Calculated properties

We ran DD-RSH-CAM on a H interstitial (H$_{\mathrm{i}}$) in bismuth indate (Pna2$_1$) and found that its ε(-/+) − E$_v$ is 3.65 eV and its E$_c$ − ε(-/+) is 1.15 eV.
We ran r2SCAN meta-GGA on the (11-20) surface of ScRuGe (P-62m) (ending in 2 Ru over 3 Ge) and found that its WF is 4.53 eV.
When an Er-on-Cd substitution (Er$_{\mathrm{Cd}}$) in CsCdAsSe$_3$ (P2$_1$/c) is calculated with HSE06 hybrid DFT (remark: 4f levels left out), the ε(-/+) − E$_v$ is 1.73 eV and the E$_c$ − ε(-/+) is 1.10 eV.
When Na on Al's site in α-Al2O3 (R-3c) (in the growth that favours it most) is calculated with r²SCAN with HSE06 band edges (remark: further charges may be stable), the energy of defect formation with the Fermi level at the gap centre is 0.52 eV.
We ran HSE06 hybrid DFT on an O interstitial (O$_{\mathrm{i}}$) in Zr$_3$GeO$_8$ (I$\bar{4}$2m) and found that its ε(2-/0) − E$_v$ is 2.48 eV and its E$_c$ − ε(2-/0) is 3.24 eV.
We ran r2SCAN meta-GGA on the (110) surface of Sr3Hg2 (P4/mbm) (ending in half a plane of Sr over Sr) and found that its specific surface energy is 0.53 J m-2.
We ran HSE06 hybrid DFT on an O interstitial (O$_{\mathrm{i}}$) in 2H-YCuO$_2$ (P6$_3$/mmc) and found that its ε(-/0) − E$_v$ is 1.72 eV, its E$_c$ − ε(-/0) is 2.23 eV, its ε(2-/-) − E$_v$ is 2.32 eV and its E$_c$ − ε(2-/-) is 1.63 eV.
We ran r2SCAN meta-GGA on a Sc$_4$Rh$_2$Pd(01$\bar{1}$2) slab (R$\bar{3}$m) (terminated by half a plane of Pd, with 2 Sc beneath) and found that its mean tensile surface stress (τ$_{11}$ + τ$_{22}$)/2 is 2.5 N/m.
We ran r²SCAN+U+rVV10 on Mg3VCl8 (R-3m) and found that its heat of formation is -2.02 eV atom⁻¹.
We ran HSE06 hybrid DFT on a ZnBeTe$_2$(101) slab (I$\bar{4}$2d) (terminated by half a plane of Te, with Zn beneath, from the bulk band edges) and found that its electron affinity is 3.35 eV.
When a cesium tungstate(001) slab (Pnma) (Cs-terminated, with 2 O beneath) is calculated with r2SCAN meta-GGA, the mean tensile surface stress (τ$_{11}$ + τ$_{22}$)/2 is 0.1 N/m.
We ran r2SCAN meta-GGA on a Sc$_6$PTe$_3$Se$_2$(010) slab (C2/m) (TeSe-terminated, with 2 Sc beneath) and found that its mean tensile surface stress (τ$_{11}$ + τ$_{22}$)/2 is 1.2 N/m.